DFT results

Pca2_1 ZrO2 (001) slab in vacuum (2 cation layers), polar c axis, in-plane lattice parameters relaxed, as-cut surface areas, clean surfaces, faces labeled by the as-cut polarization by PBEsol on r²SCAN+rVV10 geometries (remark: not checked against measurements) => ΔE_bulk of the parent phase relative to the m-phase (P21/c) 52.3 meV per cation
Pca2_1 HfO2 (111) slab in vacuum (5 cation layers), polar axis [001], F-substituted surfaces, 1 O per 45 Å² on each face exchanged for 2 F apiece by LDA on r²SCAN+rVV10 geometries (remark: not checked against measurements) => ΔE_bulk of the parent phase relative to the m-phase (P21/c) 48.6 meV per cation, E_vac at the face with positive polarisation charge referenced to E_vac at the face with negative polarisation charge -2.12 eV